Simulation summary

r²SCAN gives SiBr in P-3m1 a K0 of 22 GPa.